First-principles data

1. rhombohedral BaTiO3 (R3m), vanadium (V, which isn't a vacancy) on Ti's site: DFT (r2SCAN) r_min(V–O), charge state q = -2 2.09 angstrom, vanadium displacement from the lattice site in the -2 charge state 0.14 angstrom
2. zinc-blende AlAs (F-43m), Be on Al's site next to a vacancy of As, charge +2: DFT (r2SCAN) (remark: such values missed their lab check; one k-point can split like atoms by about 0.3 eV) initial-state As 3d core-level binding-energy shift relative to the perfect crystal, averaged over 3 atoms 2.8 Å from the defect center 0.36 eV, initial-state As 3d core-level binding-energy shift relative to the perfect crystal, averaged over 2 atoms 4.3 Å from the defect center 0.77 eV, initial-state As 3d core-level binding-energy shift relative to the perfect crystal, averaged over 3 atoms 5.4 Å from the defect center 0.82 eV
3. alpha-Al2O3 (R-3c), interstitial Ni, charge +2, spin 1, about S6 symmetry, nucleus: Al with 6 O at 1.83 to 2.03 Å, 3.69 Å from the atom with the most spin, mean of 6 alike: DD-PBE0 on HSE06 geometries ²⁷Al CQ 2.79 MHz, site spin magnetisation (Voronoi-cell integration) 0.002 electrons
4. TiSi (Pnma), V_Ti–He complex: r2SCAN+rVV10 on rescaled r2SCAN geometries (remark: not checked against measurements) common logarithm of the vacancy content per matrix atom that puts half of the He in He–vacancy complexes at 100 °C -38.5, common logarithm of the vacancy content per matrix atom that puts half of the He in He–vacancy complexes at 400 °C -21.3, common logarithm of the vacancy content per matrix atom that puts half of the He in He–vacancy complexes at 800 °C -13.3
5. a-In–Ga–Zn–O with cation ratio In:Ga:Zn = 3:1:1, O atom (bonded to 1 In, 1 Ga and 1 Zn at 1.83 to 2.16 Å), defect-free, melt-quenched sample 6: r2SCAN with semicore states (remark: such values missed their lab check; a learned potential made the glass) nuclear quadrupole coupling constant C_Q of ¹⁷O 2.96 MHz
6. Pt2Si (I4/mmm), free-standing 0.65 nm diameter [110] nanowire, 12 atoms per repeat, as Pt8Si4, 300 K, current along the wire: DFT (r2SCAN) (remark: not checked against measurements; partly reconstructed from the ideal cut; gapped, so only thermal carriers conduct and the value is very unsure) ballistic Landauer conductance 1.22 G₀, Sharvin conductance per unit area 0.283 ×10¹⁵ S/m², per-area ballistic conductance ratio (G/A)/(G/A)_bulk 0.525, CRTA conductivity divided by the bulk value at identical τ 0.279
7. indiffusion of atomic hydrogen at the nickel/silicon-terminated NiSi(010) surface, axis convention b < a < c, the least-bound H of an adlayer with θ(H) = 10.4 nm⁻² (6 per cell), other H atoms remaining on the surface, hop from the preferred adsorption site to the preferred site 0–2.15 Å deep: rev-vdW-DF2 (remark: not checked against measurements) overall activation barrier Ea (not ZPE-corrected) 1.10 eV, ZPE correction to Ea 0.03 eV, pre-exponential factor at 300 °C 7.3e+12 s⁻¹
8. the reaction Al(CH3CH(CH2)CH3)I2* → AlI2* + CH3CH(CH2)CH3* on Al/Cu-terminated η2-CuAl(001) (axes b < c < a): rev-vdW-DF2 length of the breaking Al-C bond in the transition state 2.75 angstrom, ν_imag of the transition state (magnitude, slab frozen) 41 1/cm, net adsorbate charge at the transition state from Bader analysis -0.56 e, E_ZPE(TS) − E_ZPE(IS) -0.03 eV
9. a-In–Ga–Zn–O with cation ratio In:Ga:Zn = 2:1:3, Zn atom (bonded to 4 O and 1 H; to 4 O without the defect; 1.89 Å from the defect) at interstitial H (charge -1; as H on metal; nearest metals Ga at 1.6 Å, Zn at 1.9 Å, Zn at 3.1 Å, In at 3.2 Å and In at 3.3 Å): HSE06 on r2SCAN geometries (remark: such values missed their lab check; a learned potential made the glass; usually not the lowest form at this charge; includes a lasting rearrangement of the glass) C_Q (e²qQ/h) of ⁶⁷Zn 13.2 MHz
10. SiIOCH3 adsorbate on the Si termination of HfSi(210) (axis convention b < c < a): rev-vdW-DF2 (remark: this method missed its lab check) formation energy w.r.t. CH4(g), H2O(g), SiH4(g), HI(g) and H2(g) -1.99 eV
11. bare monoclinic HfO2(-111), O atom (in ClOS; bonded to S, and to Hf of the surface) of reacted SOCl2 (split into ClOS (on Hf and O) and Cl (on Hf)), coverage 0.76 per nm²: r2SCAN+rVV10 (remark: other products may be lower) length of the O–S bond 1.46 angstrom, O–Hf bond length to the surface 2.39 angstrom, height relative to the topmost heavy atom of the surface before adsorption 1.0 angstrom
12. a-In–Ga–Zn–O with cation ratio In:Ga:Zn = 2:1:2, Ga atom (with a share of the trapped electrons; neighbours O at 1.92, 1.93 and 1.94 Å; nearest metal Zn at 2.45 Å; 1.74 Å from the defect) at an O vacancy (charge 0; the missing O was bonded to 1 In, 1 Ga and 1 Zn; nearest metals Ga at 1.7 Å, Zn at 1.8 Å, Zn at 2.6 Å, In at 2.9 Å and Ga at 3.7 Å): LAK ΔSCF on r2SCAN geometries (remark: not checked against measurements; a learned potential made the glass) core-electron binding energy shift ΔCEBE of Ga 2p from the Ga mean in the defect-free film -0.62 eV
13. gaseous Rh(C2H5)(hfac)I(CO), hfac: hexafluoroacetylacetonate: ωB97X-D3(BJ) μ_tot 2.70 D
14. bilayer of GaSe-type GaInS2 (S-Ga-In-S from the bottom) on PtSe2 in AbC AbbA stacking, bottom-up stacking notation, uppercase anions, strained into a commensurate 1×1 cell: rev-vdW-DF2 (remark: not checked against measurements) Ev vs. top-surface vacuum level -5.950 eV, EC − E_vac,top -4.748 eV
15. reaction Ir(EtCp)* + O* → Ir(cyclo[C(CH2CH2)CHCHCHCH])* + OH* on Ir(100): optB88-vdW//rev-vdW-DF2 (remark: this method puts whole depositions too far uphill; an adsorbate's ring lies on the surface, and has nearly left its metal) energy change of the surface reaction, each species adsorbed on its own -0.40 eV
16. cleavage of the Si–Br bond in the Si(SiH3)3–Br cluster model of halogen-etched silicon by HF2⁻ in aqueous solution, explicit solvation by 6 further H2O, 1 mol dm⁻³ etchant, by an associative mechanism: ωB97M-V/C-PCM//B3LYP-D4 (remark: this method missed its lab check; the change with temperature is unreliable) per-bond log10 TST rate (rate in s⁻¹) for 1 M etchant at T = 80 °C 7.8
17. clean, dimerized Si0.5Ge0.5(100) with p(2x2) dimer buckling, surface Ge atom (bonded to 2 Si and Ge, and to Zr of the adsorbate; 0.2 Å below the adsorbate-free surface's top heavy atom; one of 2 alike) beside intact adsorbed ZrCl4, areal coverage of 0.82 per square nanometer: r2SCAN on r2SCAN+rVV10 geometries (remark: one random arrangement of the alloy) Q_Bader of Ge (ground state) -0.28 e, QTAIM charge of Ge in the presence of the core hole, including the hole's charge -0.67 e
18. Ge–Ge bond-breaking reaction between water and GeH2(OH)-GeH3 (a cluster representing germanium) under aqueous conditions with NH3 as the assisting species, explicit solvation by 3 further H2O, 1 mol dm⁻³ etchant, by an associative mechanism: LC-ωPBE-D3(BJ)/SMD//B3LYP-D4 (remark: this method missed its lab check; in ωB97M-V/SMD it lies below a neighboring minimum, so is no barrier from that side) ΔG at 25 °C from the separated reactants to the first transition state (Ge–O bond formation with hydrogen transfer) 45.8 kJ/mol
19. interstitial Sc in a-SiN:H with 20 at.% H, EF − E_VBM = Eg/2: DFT (r2SCAN) (remark: not checked against measurements; the glass is a bond-switching model; the guest binds to a flaw of the glass in some cells) energetically favoured charge state 1 e
20. reaction Ti(N(CH3)2)3(Cp)* → Ti(cyclo[CCHCHCHCH])(N(CH3)2)3* + H* on Si-terminated C54-TiSi2(111): harmonic transition-state theory on rev-vdW-DF2 (remark: this method missed its lab check on barriers) lg(k_fwd/s⁻¹) at 200 °C 2.9, lg(k_fwd/s⁻¹) at 300 °C 4.6, lg(k_fwd/s⁻¹) at 400 °C 5.8, log10 of the fraction of gas-phase collisions with the surface that lead to reaction at 300 °C -5.8
21. zinc-blende GaAs (F-43m), O on As's site next to Si on Ga's site, charge -1, spin 1/2, about Cs symmetry, nucleus: O with 1 Si at 1.60 Å and 1 Ga at 1.95 Å, part of the defect, 2.95 Å from the atom with the most spin: PBEsol on HSE06 geometries (remark: this charge is never the stable one; not a gapped ground state in this method; rough, as it's sensitive to the k-mesh) ¹⁷O Fermi contact term -1.47 MHz, electron–nuclear dipolar coupling constant T for ¹⁷O (A∥ = A_iso + 2T) -1.50 MHz
22. rhombohedral LaAlO3 (R-3c), V_{O}–Hf_{Al} center, minimum-energy configuration at every charge state: hybrid DFT (HSE06) (remark: rough, as the host's stress is far from linear; not checked against measurements) lowest eigenvalue of the elastic dipole tensor in charge state +1, with the Fermi level at the VBM (positive for lattice expansion) 13.1 eV, intermediate principal double-force moment of the defect (elastic dipole, positive = expansive), charge +1, Fermi level at the top of the valence band 16.6 eV, highest principal component of the elastic dipole tensor, P_max (charge state +1, Fermi level at the valence band maximum, positive for expansion of the host) 17.3 eV
23. alpha-quartz SiO2, Os_{Si} center, charge -1, spin 3/2, about C2 symmetry, nucleus: O with 2 Si at 1.60 to 1.62 Å, 4.36 Å from the atom with the most spin, mean of 2 alike: hybrid DFT (HSE06) ¹⁷O Fermi contact term -0.43 MHz, electron–nuclear dipolar coupling constant T for ¹⁷O (A∥ = A_iso + 2T) -0.15 MHz, ¹⁷O quadrupolar coupling constant CQ -4.98 MHz, asymmetry parameter η 0.39, site spin magnetisation (Voronoi-cell integration) 0.002 electrons
24. tetragonal SrTiO3, Pd_{Ti} center, charge -2, spin 1, about Ci symmetry, nucleus: Ti with 6 O at 1.80 to 2.02 Å, 3.89 Å from the atom with the most spin, mean of 2 alike: PBEsol on HSE06 geometries (remark: some of the distortion may be the host's own) site spin magnetisation (Voronoi-cell integration) 0.035 electrons